Calculated properties

Within DFT-r2SCAN, Al4As3In3P4 [R3m] (P = 6 GPa) is found to have a m_h* (harmonic average over directions) of 0.291 m₀.
Within DFT-r2SCAN, AsS (arsenic monosulfide) [C2/c] is found to have a m_h* (harmonic average over directions) of 0.704 m₀.